Q: What does optB88-vdW//rev-vdW-DF2 give for (CH3)2NNH2* → CH3N(CH2)NH2* + H* on Ru(0001) precovered with 4.9 C2H5/nm² (lateral cell area: 1.02 nm²) (remark: the same calculation in rev-vdW-DF2 missed its lab check on clean surfaces' barriers; the layer has a lower arrangement that the search missed; the search may have missed a lower arrangement of the layer)?
A: The activation barrier relative to the adsorbed reactant is 0.86 eV and the E_TS(covered) − E_TS(clean), both relative to the gas phase is 1.00 eV.

Task: estimate the r2SCAN+rVV10//rev-vdW-DF2 result for the bond scission of adsorbed Ir(CH2CHCH2)(CO)3 that gives Ir(CH2CHCH)(CO)3* and H* on iridium (111) (remark: the same calculation in rev-vdW-DF2 missed its lab check; a bond is so stretched that an adsorbate may be little more than its pieces; a ligand is bound by another atom than usual; the barrier may be far too high, as the path may not begin at the reactant's lowest pose; it probably has a faster way to split).
Answer: activation barrier relative to the adsorbed reactant 0.59 eV